La2Ta2O5Se2 in I4/mmm, #139 | r²SCAN | wavelength (dip in reflectance): 650 nm | reflectance (dip in reflectance): 7 %
Y2ThSi4 in Immm, #71 | r²SCAN | wavelength (dip in reflectance): 440 nm | reflectance (dip in reflectance): 38 %
ZrNb3Ru4 in Pmmm, #47 | r²SCAN | wavelength (dip in reflectance): 720 nm | reflectance (dip in reflectance): 50 %
SrPtSn in Pnma, #62 | r²SCAN | wavelength (dip in reflectance): 510 nm | reflectance (dip in reflectance): 39 %
TiNi4Zn3 in Pmma, #51 | r²SCAN | wavelength (dip in reflectance): 400 nm | reflectance (dip in reflectance): 51 %
BaAg2In in R-3m, #166 | r²SCAN | wavelength (dip in reflectance): 420 nm | reflectance (dip in reflectance): 27 %
BaPd in Cmcm | r²SCAN | wavelength (dip in reflectance): 450 nm | reflectance (dip in reflectance): 39 %
PdPt2In4 in R-3m, #166 | r²SCAN | wavelength (dip in reflectance): 440 nm | reflectance (dip in reflectance): 51 %
Sc3CSeF in P2_1/m, #11 | r²SCAN | wavelength (dip in reflectance): 390 nm | reflectance (dip in reflectance): 27 %
Th2CuC2 in I4/mmm, #139 | r²SCAN | wavelength (dip in reflectance): 390 nm | reflectance (dip in reflectance): 35 %
delafossite platinum cobaltate | r2SCAN+U | wavelength (dip in reflectance): 570 nm | reflectance (dip in reflectance): 35 %
MgNiSn3 in C2/m, #12 | r²SCAN | wavelength (dip in reflectance): 440 nm | reflectance (dip in reflectance): 60 %
ZrCuGa2 in P4/mmm, #123 | r²SCAN | wavelength (dip in reflectance): 630 nm | reflectance (dip in reflectance): 45 %
ScTeS in Cmcm, #63 | r2SCAN+rVV10 | wavelength (dip in reflectance): 750 nm | reflectance (dip in reflectance): 28 %
Sr2Au4InAl3 in P-4m2, #115 | r²SCAN | wavelength (dip in reflectance): 670 nm | reflectance (dip in reflectance): 68 %
Sr2RhPd3Sb4 in P-4m2, #115 | r²SCAN | wavelength (dip in reflectance): 460 nm | reflectance (dip in reflectance): 31 %